Computed values

NH3-assisted hydrolysis of the Si–H bond of the silicon cluster model Si(SiH3)2(OH)-H in aqueous solution, 3 added explicit waters, c(etchant) = 1 mol/L, along the associative path by PBE0-D3(BJ)/SMD//B3LYP-D4 (remark: this method missed its lab check; no saddle was found, so a constrained structure stands in for it) → Gibbs free energy change ΔG on going from the separated reactants to the second TS (Si–H scission) at 25 °C 67.1 kJ mol⁻¹